DFT results

Task: estimate the DFT-r2SCAN result for the Pt-Ga-Sn compound Pt<sub>2</sub>GaSn [Pnma, No. 62].
Answer: bare Drude plasma energy 5.60 eV, minimum unscreened ħω_p over polarizations 5.13 eV, lowest plasmon excitation energy 15.71 eV, −ε<sub>1</sub>/ε<sub>2</sub> at 633 nm 0.43, fraction of incident sunlight absorbed by an opaque specimen 36 % and visible light transmission (VLT) through a 10 nm film 32 %